Computed values

tetragonal Sn(100) deposited on tetragonal Sr₄As₂O(001), fit 2
functional: r2SCAN+rVV10
remark: this method failed a lab check: work of separation
work of separation W_sep: 0.867 J m-2

film of cubic MgS(100) on cubic InAs(110)
functional: r2SCAN+rVV10 with HSE06 band edges
valence-band offset (film minus the substrate): -0.912 eV
conduction-band offset (film minus the substrate): 2.63 eV

P6/mmm YGa2(10-11) on R-3m MgCN2(01-12)
functional: r2SCAN+rVV10
minimum interfacial distance: 2.36 angstrom
interface dipole Δ: 1.12 eV

film of orthorhombic MgNb₂O₆(100) on orthorhombic CaNb₂O₆(100)
functional: r2SCAN+rVV10 with HSE06 band edges
valence-band offset (film minus the substrate): 0.000414 eV
conduction-band offset (film minus the substrate): -0.102 eV

rhombohedral BaSnF₆(112̄0) deposited on rhombohedral ZnPdF₆(123̄2)
functional: r2SCAN+rVV10
work of separation W_sep: 0.545 J m-2
minimum interfacial distance: 1.95 angstrom
interface dipole Δ: -0.624 eV

cubic Pt(111)/orthorhombic BiGaO₃(010)
functional: r2SCAN+rVV10 with HSE06 band edges
remark: this method failed a lab check: a barrier's change between two metals on one substrate
n-type barrier height: 1.77 eV
p-type barrier height: 1.17 eV

vertical arsenene/GeH heterostructure of monolayers
functional: HSE06 with r2SCAN's spin-orbit shift
computed Eg(bottom layer): 1.95 eV
computed Eg(top layer): 2.12 eV

PbF₂(111)–Ru(0001) interface
functional: r2SCAN+rVV10
remark: this method failed a lab check: a work of adhesion's change between two substrates
work of separation W_sep: 0.900 J m-2
Wad (capped at 2γ_metal): 0.902 J m-2
contact angle: 136 degrees

orthorhombic Na₂S₅(110) deposited on cubic BaSnO₃(110)
functional: r2SCAN+rVV10
work of separation W_sep: 0.675 J m-2
minimum interfacial distance: 2.29 angstrom
interface dipole Δ: -0.659 eV

Si–Ge₀.₉₃₇₅Sn₀.₀₆₂₅ heterointerface, coherently strained to (001)-oriented Si₀.₂₅Ge₀.₇₅
functional: HSE06 with spin–orbit coupling
conduction-band offset (second layer minus the first layer): 0.677 eV
valence-band offset (first layer minus the second layer): -0.784 eV
computed Eg(first layer): 0.627 eV
computed Eg(second layer): 0.521 eV

interface between Co₃Ir and amorphous ZrO₂
functional: r2SCAN with HSE06 band edges
remark: a learned potential made the glass; doubtful
p-type barrier height: 3.35 eV

film of orthorhombic Rh₂S₃(001) on tetragonal MnF₂(100)
functional: r2SCAN+rVV10 with HSE06 band edges
valence-band offset (film minus the substrate): 1.51 eV
conduction-band offset (film minus the substrate): -2.16 eV

hexagonal ZnO(101̄0) deposited on hexagonal AlN(101̄0)
functional: r2SCAN+rVV10
work of separation W_sep: 4.36 J m-2
minimum interfacial distance: 1.82 angstrom
interface dipole Δ: -0.0911 eV

vertical MoTe₂/ZrSSe heterostructure of monolayers
functional: r2SCAN+rVV10
remark: unreliable, as it has next to no gap
interlayer adhesion energy: 15.9 meV/Å^2
interface spacing: 3.63 angstrom
interface dipole Δ: -0.207 eV

Nb₆SnSb in Pm3̄, No. 200
functional: r2SCAN
net magnetic moment μ: 0.00 Bohr magnetons per atom

film of monoclinic La₂Si₂O₇(011) on hexagonal WS₂(0001)
functional: r2SCAN+rVV10 with HSE06 band edges
valence-band offset (film minus the substrate): -0.324 eV
conduction-band offset (film minus the substrate): 5.12 eV

film of tetragonal PbBrF(001) on rhombohedral Al₄C₃(0001)
functional: r2SCAN+rVV10 with HSE06 band edges
valence-band offset (film minus the substrate): -2.96 eV
conduction-band offset (film minus the substrate): -1.85 eV

cubic Nb₃Sn(110) deposited on cubic La₂Zr₂O₇(110)
functional: r2SCAN+rVV10
minimum interfacial distance: 2.01 angstrom
interface dipole Δ: 1.20 eV

cubic Co(110) deposited on hexagonal Nb₃S₄(101̄0)
functional: r2SCAN+rVV10
work of separation W_sep: 2.22 J m-2
minimum interfacial distance: 2.15 angstrom
contact potential difference Φ(film) − Φ(substrate): -0.373 eV

In₀.₅₆₂₅Ga₀.₄₃₇₅As–In₀.₅₆₂₅Al₀.₄₃₇₅As heterointerface, coherently strained to (001)-oriented In₀.₅Al₀.₅As
functional: HSE06 with spin–orbit coupling
conduction-band offset (second layer minus the first layer): 0.456 eV
valence-band offset (first layer minus the second layer): 0.237 eV
computed Eg(first layer): 0.605 eV
computed Eg(second layer): 1.30 eV

In₀.₁₈₇₅Al₀.₁₂₅Ga₀.₆₈₇₅As–In₀.₁₂₅Al₀.₃₇₅Ga₀.₅As₀.₈₁₂₅P₀.₁₈₇₅ heterointerface, coherently strained to (001)-oriented GaAs
functional: HSE06 with spin–orbit coupling
conduction-band offset (second layer minus the first layer): 0.378 eV
valence-band offset (first layer minus the second layer): 0.266 eV
computed Eg(first layer): 1.23 eV
computed Eg(second layer): 1.87 eV

film of cubic Cu₃TaS₄(100) on cubic Si(100)
functional: r2SCAN+rVV10 with HSE06 band edges
valence-band offset (film minus the substrate): -1.21 eV
conduction-band offset (film minus the substrate): 0.523 eV

cubic LaMg(100) deposited on TiO₂(100) (P4₂/mnm)
functional: r2SCAN+rVV10
minimum interfacial distance: 2.22 angstrom
interface dipole Δ: -2.93 eV

I222 Ag2BaSnSe4(001) on I-42d CuGaSe2(101)
functional: r2SCAN+rVV10
work of separation W_sep: 0.508 J m-2
minimum interfacial distance: 2.41 angstrom
interface dipole Δ: -0.0627 eV